Calculations on FeCo₂AlC (space group P2/m) with GGA-PBEsol yield an electronic density of states near the Fermi level (within about 0.4 eV) of 0.821 states/eV per atom, a spin polarisation of the electronic states near the Fermi level of -16.06 % and a largest atomic spin magnetic moment of 0.377 Bohr magnetons.
Calculations on the (110) surface of MgTiAuAg (space group F-43m) (6.8 Å film) with GAM (remark: doubtful: it includes the strain energy of another functional's geometry) yield a surface energy of 1.4 J m-2.
With TM, we obtain for Bi_{Te} (5-fold site) in beta-TeI (site fraction 1/12) (remark: doubtful: it includes the strain energy of another functional's geometry) a substitution energy E_sub of -0.1 eV.
Calculations on Zr₆N₇Br (space group P1) (dopants on nearby sites) with r2SCAN meta-GGA yield a calculated largest energy gap near the Fermi level of 0.894 eV and a calculated occupied-unoccupied gap of 0.000 eV.
Calculations on C substituting for N (site 2 of 4) in Y6ScGaN8 (space group R-3m) (1 in 24) with r²SCAN+rVV10 yield a total spin magnetic moment of the cell of 1 Bohr magnetons and a largest atomic spin magnetic moment of 0.577 Bohr magnetons.
With HSE06 hybrid DFT, we obtain for CuSnSb (112̄0) (space group P3m1) (8.1-Å-thick slab) an electronic density of states near the Fermi level (within about 0.2 eV) of 0.482 states/eV per atom.
With HSE06 hybrid DFT, we obtain for HfW11Mo9C21 (space group P31m) an electronic density of states near the Fermi level (within about 0.4 eV) of 0.176 states/eV per atom.
Calculations on MgScNi (space group P6̄2m) with MACE-MPA-0 (machine-learned potential) yield a bulk modulus of 76 GPa.